First-principles data

We ran r2SCAN+rVV10 on the etch step CH3F(g) → CH3 (on 3 Re) + F (on 3 Re) (CH3F breaking its C-F bond) on bare Re(0001) surface (1.05 nm² supercell) and found that its Bader charge of the reacting C at the TS is 0.08 e and its Bader charge of the reacting F at the TS is -0.66 e.